GGA-PBEsol run on Y2Pd2O5 [P42/m] finished: Debye characteristic temperature from elastic data = 388.9 K
GGA-PBEsol run on HfMoCo2Si4 [Pmmm] finished: Debye characteristic temperature from elastic data = 353.1 K
GGA-PBEsol run on CsHP2MoO9 [P21/c] finished: Debye characteristic temperature from elastic data = 235.6 K
GGA-PBEsol run on Y3Li4Ge4 [Immm] finished: Debye characteristic temperature from elastic data = 409.5 K
GGA-PBEsol run on Hf4NbWN6 [Amm2] finished: Debye characteristic temperature from elastic data = 533.6 K
GGA-PBEsol run on Ti2ReIr2CoAl2 [P-4m2] finished: Debye characteristic temperature from elastic data = 440.8 K
r²SCAN run on La4Li4SiGe3 [C2] finished: Debye characteristic temperature from elastic data = 255.0 K
GFN1-xTB (tight binding) run on Ag2CaBr4 [C2/m] finished: Debye characteristic temperature from elastic data = 157.4 K